First-principles data

Within r2SCAN+SOC, Ta2NbVN4 (space group Pmm2) is found to have a volume of 10.3 Å³ per atom.